First-principles data

[HSE06] In3PtY4 (No. 123), substitutional Ag on the Pt site (Ag_Pt), on 1 of 4 sublattice sites: density of states within about 0.4 eV of the Fermi level = 0.449 states/eV per atom
[PET-MAD-S 1.6 (machine-learned potential)] Al3PtY3Ge2 (No. 189), neutral Ge antisite on the Al site (Ge_Al), 27-atom supercell, referenced to the pure elements: formation energy = 0.75 eV
[MS-PBEl] HfLaP2 (No. 166), neutral Hf antisite on the La site (Hf_La), 28 atoms/cell: density of states within about 0.4 eV of the Fermi level = 0.369 states/eV per atom
[PBEsol] Co3Fe (No. 166), (11-20) surface plane, film 7.4 angstroms in thickness: net magnetic moment = 1.90 μB/atom